Simulation summary

Task: estimate the r2SCAN meta-GGA result for In2GaTe2Se in C2.
Answer: a-axis length 7.381 angstrom, lattice constant b 12.66 angstrom and length of lattice vector c 4.256 angstrom

Q: What does r2SCAN meta-GGA give for ScFeAl5 in P4/mmm?
A: The a-axis length is 4.119 angstrom and the length of lattice vector c is 6.625 angstrom.

Q: What does r2SCAN meta-GGA give for Ge on the Ga site in chalcopyrite In<sub>0.5</sub>Ga<sub>0.5</sub>As (25% Ge)?
A: The a-axis length is 5.954 angstrom, the length of lattice vector c is 11.74 angstrom, the average distance from the impurity site to the 4 nearest atoms is 2.509 angstrom and the relative change in volume per atom is 2.178 %.

Task: estimate the r2SCAN meta-GGA result for Ag on the Zn site in Cs<sub>2</sub>ZnSi in #63 (1 in 8).
Answer: a-axis length 11.53 angstrom, lattice constant b 7.900 angstrom, length of lattice vector c 6.711 angstrom, average distance from the impurity site to the 2 nearest atoms 2.467 angstrom and relative change in volume per atom 0.311 %

Q: What does r2SCAN meta-GGA give for Ag on the Cu site (site 1 of 4) in Cu<sub>9</sub>Sn<sub>2</sub>Sb in #12 (1 in 36)?
A: The a-axis length is 5.484 angstrom, the lattice constant b is 5.482 angstrom, the length of lattice vector c is 11.74 angstrom, the average distance from the impurity site to the 12 nearest atoms is 2.784 angstrom and the relative change in volume per atom is 0.984 %.

Task: estimate the r2SCAN meta-GGA result for Pd11Au4In9 in Cmmm.
Answer: a-axis length 14.16 angstrom, lattice constant b 18.59 angstrom and length of lattice vector c 3.179 angstrom

Q: What does r2SCAN meta-GGA give for LiAgAl2S4 in I-4?
A: The a-axis length is 5.652 angstrom and the length of lattice vector c is 10.28 angstrom.

Task: estimate the r2SCAN meta-GGA result for Rb<sub>2</sub>Zn<sub>3</sub>O<sub>4</sub> in #15.
Answer: a-axis length 15.21 angstrom, lattice constant b 6.492 angstrom and length of lattice vector c 5.737 angstrom

Task: estimate the r2SCAN meta-GGA result for Ir on the As site in enargite Cu<sub>3</sub>AsS<sub>4</sub> (1 in 4).
Answer: a-axis length 7.368 angstrom, lattice constant b 6.387 angstrom, length of lattice vector c 6.119 angstrom, average distance from the impurity site to the 4 nearest atoms 2.238 angstrom and relative change in volume per atom -0.546 %

Task: estimate the r2SCAN meta-GGA result for Mg on the Ag site in Ag<sub>2</sub>GeS<sub>3</sub> in #8 (1 in 12).
Answer: a-axis length 6.969 angstrom, lattice constant b 11.74 angstrom, length of lattice vector c 6.581 angstrom, average distance from the impurity site to the 4 nearest atoms 2.471 angstrom and relative change in volume per atom 0.322 %

Task: estimate the r2SCAN meta-GGA result for Ag substituting for Zn (site 5 of 7) in MgHfZn11 in P-1 (1 in 22).
Answer: a-axis length 5.273 angstrom, lattice constant b 6.584 angstrom, length of lattice vector c 6.694 angstrom, average distance from the impurity site to the 12 nearest atoms 2.795 angstrom and relative change in volume per atom 1.091 %

Task: estimate the HSE06 hybrid DFT result for CaTlSbCl<sub>6</sub> in #149.
Answer: a-axis length 7.076 angstrom, length of lattice vector c 6.989 angstrom, mass per unit volume 3.172 g/cm^3, average nearest-neighbor distance ⟨d<sub>NN</sub>⟩ 2.738 angstrom and separation of the closest pair of atoms 2.659 angstrom